MVS gives Ag substituting for Cd in Pb3CdS2Te2 in Pm (1 in 4) a theoretical width of the largest electronic gap close to E_F of 0.687 eV and a theoretical energy of the lowest unoccupied state relative to the highest occupied state of 0.000 eV. HSE06 predicts that Zn substituting for Hg in Hg2Mo2O7 in P2/c (1 in 8) has a theoretical width of the largest electronic gap close to E_F of 3.099 eV and a theoretical energy of the lowest unoccupied state relative to the highest occupied state of 3.099 eV.